amorphous gallium zinc oxide with an atomic Ga:Zn ratio of 5:1, O atom (neighbours Ga at 1.86 Å (which has 4 O), Ga at 1.89 Å (4 O), Ga at 1.98 Å (4 O); 1.81 Å from the defect) at an O vacancy (charge +2; the missing O was bonded to 3 Ga; nearest metals Ga at 1.8 Å, Ga at 2.4 Å, Ga at 2.6 Å, Ga at 2.9 Å and Ga at 3.3 Å), broadening = 1 eV, energy calibrated to expt. ZnO peak
functional: r²SCAN with half a core hole
remark: not checked against measurements; a learned potential made the glass; includes a lasting rearrangement of the glass
cross section at the 1st of 3 maxima in the O K-edge NEXAFS spectrum: 1.24 Mb
O K-edge XAS intensity at the top of peak 2 of 3 (as a cross section): 0.97 Mb
oxygen K-edge X-ray absorption cross section at peak 3 of 3: 0.51 Mb

4H-CSi [P6_3mc], O-C pair (O_i–C_i), 4H polytype, charge -1, Cs symmetry, atom: the defect's O, with 1 C and 3 Si as neighbours
functional: r2SCAN meta-GGA
largest principal self-force constant with all other atoms frozen: 34.0 eV/Å²
on-site force constant along the intermediate principal axis (all other atoms fixed): 19.8 eV/Å²
lowest eigenvalue of the single-atom Hessian (all other atoms frozen): 18.5 eV/Å²

Ru(0001)-(2×2) with 0.25 ML of O in hcp sites, C atom (bonded to 3 H and N; C-N 1.47 Å; one of 3 alike) of intact adsorbed SiH2(NMe2)2, adsorbed at a surface density of 0.99 × 10¹⁴ per cm²
functional: PBEsol ΔSCF on r²SCAN+rVV10 geometries
remark: its lab check passed, but had no case like this; at best metastable, as a reacted form is lower; a bond of the surface opens
C 1s core-level binding energy (CLBE, Fermi-level reference, aligned to one measured peak): 284.75 eV

solution-phase reaction HF + Al(OH)2(OAlCl2(H2O))(H2O) → AlFCl2(H2O) + Al(OH)3(H2O) (H2O solvent), un-ionized molecules at 1 M in pure water, without explicit solvation
functional: LC-ωPBE-D3(BJ)/SMD//B3LYP-D4
remark: checked against only a few measurements; the continuum hydrates HF too weakly
Gibbs free energy change for the reaction at 25 °C: -9.0 kJ/mol

uncovered (0001) face of titanium, surface Ti atom (bonded to 9 Ti, and to Co of the adsorbate; level with the adsorbate-free surface's top heavy atom) beside the adsorbed product of the step CoCp(CO)2 → Co(C5H5)(CO)* + CO*, adsorbed at a surface density of 0.84 × 10¹⁴ per cm²
functional: r²SCAN on r²SCAN+rVV10 geometries
remark: the product may have lower forms
Ti Bader charge (ground state): 0.32 e
net Bader charge of the core-ionized titanium atom, core-hole charge included: -0.33 e

alpha-Al2O3, Zn-N pair (Zn_Al–N_O), charge 0, spin 1, about C1 symmetry, nucleus: N with 3 Al at 1.90 to 2.23 Å and 1 Zn at 2.28 Å, part of the defect and with the most spin
functional: PBEsol on HSE06 geometries
¹⁴N isotropic hyperfine coupling constant: 13.7 MHz
nitrogen-14 anisotropic hyperfine parameter (A∥ − a)/2: -17.0 MHz
¹⁴N nuclear quadrupole coupling constant: -5.30 MHz
integrated spin magnetization in the atom's Voronoi volume: 1.361 electrons

amorphous indium gallium oxide with an atomic In:Ga ratio of 3:1, Ga atom (bonded to 4 O; 3.34 Å from the defect) at an O vacancy (charge +2; the missing O was bonded to 3 In and 1 Ga; nearest metals In at 2.1 Å, Ga at 2.4 Å, In at 2.5 Å, In at 2.7 Å and Ga at 3.3 Å)
functional: LAK on r²SCAN geometries
remark: such values missed their lab check; a learned potential made the glass
C_Q (e²qQ/h) of ⁷¹Ga: 10.4 MHz

rutile GeO2 [P42/mnm], Au on Ge's site, net spin 1 μB at charge 0 and 2 μB at charge -1
functional: r2SCAN meta-GGA
remark: such values missed their lab check
FWHM at 0 K of the luminescence from hole capture by a centre of charge -1: 0.55 eV

gas-phase ion-pair formation e⁻ + HfF3(NMe2) → HfF3⁻ + NMe2⁺ (rearranged) + e⁻
functional: PBE0-D3(BJ)//ωB97X-D3(BJ)
remark: not checked against measurements
0 K thermochemical threshold energy: 8.74 eV

diffusion of the interstitial F in bulk CsCl-type IrAl
functional: DFT (PBEsol)
remark: not checked against measurements
E_mig: 0.39 eV

In vacancy close to the interface between Al2O3 and the cation-terminated (001) surface of In0.5Ga0.5As, 9.3 Å into the In0.5Ga0.5As from interface 2, the lower cation-terminated (001) face of In0.5Ga0.5As against Al2O3, at a site bonded to 4 As
functional: HSE06 hybrid DFT
remark: one site in one model; this method missed its lab check
one third of the trace of the 75As hyperfine tensor A, atom with the most spin, charge state -1: 154.7 MHz

layered h-GaN (constrained flat) with 18.8 cat.% Mg and charge-compensating nitrogen vacancies (6.25% of N sites), fully relaxed Ga39Mg9N45 supercell, one special quasi-random structure
functional: DFT (PBEsol)
remark: not checked against measurements; a structure has almost no gap, so the k-mesh may be too coarse
total energy relative to the wurtzite structure: 302.7 meV per formula unit